First-principles data

crystal; space group; case; functional; remark; result
rhombohedral Cu1 Ni2 Pd1 Sc4; R-3m; point defect V_Pd×, 32-atom supercell, elemental reference states; PBEsol; -; formation energy E_f 2.19 eV
Au4Al3; I4/mmm; (110) surface, 4.9 Å film; SCAN+rVV10; -; work function φ 4.94 eV
orthorhombic As1 Sb1 Te3; Pnma; -; rVV10; -; V/N 33.0 Å^3/atom
Cu1 Ge2 Sr2; -; thin film exposing the (010) face, thickness: approx. 9 Å, indexing: ordered cell, substitution: La for outermost Sr; PBEsol; -; "⟨d_NN⟩ 2.662 angstrom; height difference Δz between the highest and lowest atoms 6.751 angstrom; substituent–host NN distance in the slab 2.985 angstrom"
tetragonal Al2 Mo3 Ta1 W2; I4mm; -; PBEsol; -; "electronic density of states near the Fermi level (within about 0.4 eV) 0.959 states/eV per atom; Hill shear modulus 58.51 GPa; Hill-averaged Young's modulus 161.3 GPa; highest zone-center phonon frequency of the computed cell 335.1 cm⁻¹; excess enthalpy over a mechanical mixture of P4/mmm Ta2WAl and P4/mmm Mo2WAl 21.80 meV atom⁻¹; polycrystalline Poisson's ratio ν (Hill average) 0.378"
hexagonal Al1 Sc2 Zn3; P63/mmc; (10-10) face, 13.6 Å slab; LDA; -; work function φ 3.73 eV
tetragonal Ba1 Cu1 Ge3; I4mm; point defect K_Ba, 1 in every 5 substituted; PBEsol; doubtful; ΔE_sub 1.58 eV
monoclinic Hf1 Se4 Te1; C2/m; nanosheet, 2L; rVV10; -; theoretical band gap 0.81 eV